Simulation summary

Compound; Functional; Shortest O-Ni distance (adsorbate O, surface Ni) [angstrom]; r_max(C–H), adsorbate-internal bonds [angstrom]; r(C–C) within the adsorbate [angstrom]; Adsorbate C–O bond length [angstrom]; Adsorbate O–H bond length [angstrom]
CH3CH2OH* on Ni(111); rev-vdW-DF2; 2.11; 1.11; 1.51; 1.46; 0.98